DFT results

crystal  symmetry  case  functional  remark  ionization potential [eV]  lab value
InB2N3  R-3c  two-dimensional (2D) nanosheet, 1-layer-thick film  DFT-LDA  -  5.65  -
lautite (CuAsS)  -  (100) facet, slab thickness = 11.3 Å  r2SCAN meta-GGA  -  4.43  -
Y3AlN4  R-3m  (11-20) facet, slab thickness = 8.3 Å  r2SCAN meta-GGA  -  2.97  -
Ge3Sb6Se2STe9  -  sheet  DFT (PBEsol)  doubtful  4.95  -
3C-silicon carbide  -  (110) facet, slab thickness 10.8 Å, H-passivated  HSE06@PBE  -  5.67  -
lutetium trifluoride  P-3c1  (0001) facet, slab thickness = 10.3 Å  DFT (PBEsol)  -  8.83  -
ZrSSe  C2/m  sheet, 1 layer  DFT-LDA  -  6.09  -
w-aluminum nitride  -  (10-10) facet, slab thickness = 16.2 Å  HSE06@PBE  -  6.58  AlN (P63mc): ionisation energy = 9.5 eV (air-exposed epitaxial film, unchanged after sputter and anneal, synchrotron ARUPS)
BaCd2CTe  P3m1  (11-20) facet, slab thickness = 4.4 Å  DFT (PBE)  -  3.40  -
ordered LiTa0.5Nb0.5O3  R-3  (11-20) facet, slab thickness = 10.4 Å  DFT (PBE)  doubtful: the cells may differ in a second way, such as a distortion that only some of them made, so their differences needn't come from the stated change  6.81  -
zincblende gallium bismuthide  -  (110) facet, slab thickness = 9.0 Å  DFT (PBE)  -  3.98  -
α-cadmium sulphate  -  (100) facet, slab thickness = 16.4 Å  DFT (PBE)  -  7.59  -
ZnPbCl6  -  two-dimensional (2D) nanosheet  DFT-LDA  -  8.01  -
bismuth(III) telluride  R-3m  two-dimensional (2D) nanosheet, layer count 2  HSE06 hybrid DFT  -  5.22  Bi2Te3 (R-3m): ionisation energy = 5.3 eV (photoemission threshold)
4H-tin(IV) selenide  -  two-dimensional (2D) nanosheet, layer count 2  PBE+D3(BJ)  -  5.90  -
Be2PI  R3m  two-dimensional (2D) nanosheet, layer count 3  HSE06 hybrid DFT  doubtful  5.66  -
GeSi3O8  Immm  (010) surface, 9.0 Å film  DFT-LDA  -  8.07  -
zirconium orthosilicate  I41/amd  (110) facet, slab thickness = 9.4 Å  HSE06@PBE  -  9.06  -
CdInAlO4  R3m  (11-20) facet, slab thickness = 8.4 Å  PBE+D3  -  5.75  -
RbSrCO3F  -  film, in (11-20) orientation,, t ≈ 8 Å, outermost O atoms replaced with S  DFT-LDA  -  5.44  -
fluorite-type strontium fluoride  -  (111) facet, slab thickness = 6.7 Å  HSEsol  -  9.35  SrF2 (Fm-3m): ionisation energy = 10.96 eV (printed as work function, counted from valence band top)
monoclinic KO3Cl  P21/m  (010) facet, slab thickness = 11.2 Å  DFT (PBEsol)  -  6.76  -
SnBiSbTe4  C2/m  two-dimensional (2D) nanosheet, 1-layer-thick film  r2SCAN meta-GGA  doubtful  5.02  -
MgZn2S3  Cc  (010) facet, slab thickness = 17.2 Å  DFT-LDA  -  6.21  -